PBEsol gives Mg6CuGa (Amm2) (+1.5% shear strain between [100] and [010]) a strain energy per atom of 0.212 meV per atom and a σ$_{shear}$ of 0.325 GPa.

HSE06 predicts that MnKCsCl$_{4}$Br$_{2}$ (I$\bar{4}$m2) has a cell parameter a of 7.374 Å, a cell parameter along the c axis of 10.22 Å, a crystal density of 3.160 g/cc and a mean NN distance of 2.629 Å.

MACE-MPA-0 (machine-learned potential) predicts that Ga$_{2}$Co$_{4}$NbMg (P4/mmm) has a bulk modulus B$_{0}$ of 149 GPa.

optB88-vdW gives COTe (R3m) (under an applied pressure of 2 GPa) a directional harmonic mean hole mass ⟨1/m$_{h}$*⟩⁻¹ of 1.125 m_e.

r2SCAN predicts that PbSn$_{3}$MgSe$_{5}$ (Cm) (uniaxial strain ∥ [001]: +1%) has a mean atomic volume of 27 Å³ per atom.

LDA predicts that Cd3GeS3Te (Amm2) (-4.5% biaxial strain in the (001) plane, other dimensions held) has a calculated E$_{g}$^dir of 1.367 eV.

LDA gives Sc$_{3}$Si (Pm$\bar{3}$m) an electronic density of states near the Fermi level (within about 0.4 eV) of 1.399 states/eV per atom.

vdW-DF-cx gives Co7Sn (Fm-3m) (remark: doubtful: it includes the strain energy of another functional's geometry) a ΔE$_{f}$ of 0.1 eV per atom.

r2SCAN predicts that Zr$_{4}$MoHfN$_{6}$ (Pm) (+2.4% strain along the [001] axis, no transverse cell relaxation) has a mean NN distance of 2.248 Å, a shortest Zr–neighbor distance in the first coordination shell of 2.249 Å and a d$_{max}$ from Zr to its first coordination shell of 2.387 Å.

r2SCAN gives Au$_{2}$PtMn (P4/mmm) (remark: not the ground state) a ΔE$_{f}$ of -0.3 eV per atom.

r2SCAN+rVV10 predicts that platinum disulphide (PtS$_{2}$) (P6$_{3}$mc) (fixed PbS$_{2}$ cell) has a C$_{44}$ of 8.19 GPa.

r2SCAN predicts that BiPd$_{6}$Pb (P4/mmm) has a mean atomic volume of 17 Å³ per atom.

r2SCAN predicts that SnAlFe$_{14}$ (Cmmm) ((010)-plane biaxial strain: +1%) has an electronic density of states near the Fermi level (within about 0.4 eV) of 0.651 states/eV per atom, a degree of spin polarisation around E$_{F}$ of -48.59 %, a largest single-site spin moment (m$_{max}$) of 2.921 Bohr magnetons, a strain energy per atom of 2.123 meV per atom and an avg. in-plane stress (+ = tension) of 2.691 GPa.

r2SCAN predicts that Sn$_{4}$AgAu$_{2}$ (R$\bar{3}$m) has a mean atomic volume of 24 Å³ per atom.

r2SCAN+D3(BJ) gives tetragonal BIT a directional harmonic mean hole mass ⟨1/m$_{h}$*⟩⁻¹ of 1.506 m_e.

r2SCAN gives TiKF$_{2}$Cl$_{2}$ (P4/mmm) a cell parameter a of 3.919 Å, a cell parameter along the c axis of 8.237 Å, a crystal density of 2.571 g/cc and a mean NN distance of 2.332 Å.

r2SCAN+SOC predicts that Ba3SiS4O (R3m) (at 2 GPa) has a mean atomic volume of 27 Å³ per atom.

r2SCAN predicts that Sr2LiAgIn4Si2 (Amm2) has an electronic density of states near the Fermi level (within about 0.2 eV) of 0.196 states/eV per atom.

r2SCAN+rVV10 gives Y$_{4}$SeS$_{2}$ (R$\bar{3}$m) a ΔE$_{f}$ of -2.0 eV per atom.

r2SCAN predicts that Na2ScAsSe2S2 (P2/m, monoclinic) has a directional harmonic mean hole mass ⟨1/m$_{h}$*⟩⁻¹ of 0.409 m_e.

HSE06 predicts that NiS$_{2}$F$_{2}$ (C2/m) has an electronic density of states near the Fermi level (within about 0.2 eV) of 0.196 states/eV per atom, a degree of spin polarisation around E$_{F}$ of -18.65 % and a largest single-site spin moment (m$_{max}$) of 1.796 Bohr magnetons.

r2SCAN predicts that Al$_{2}$Rh$_{2}$Si (P$\bar{3}$m1) has a C$_{33}$ of 302.0 GPa, a C$_{44}$ of 93.82 GPa, a Poisson's ratio (Voigt–Reuss–Hill average) of 0.311, an aggregate compressional wave velocity V$_{P}$ of 6.654 km/s, a transverse sound velocity v$_{t}$ of the polycrystalline aggregate of 3.483 km/s and a θ$_{D}$^el of 472.7 K.

PET-MAD-S 1.6 (machine-learned potential) predicts that Au$_{4}$CdLi$_{3}$Ba$_{3}$ (Cm) has a bulk modulus B$_{0}$ of 36 GPa.

HSEsol predicts that Ir3Te2 (R32) has an electronic density of states near the Fermi level (within about 0.2 eV) of 0.460 states/eV per atom.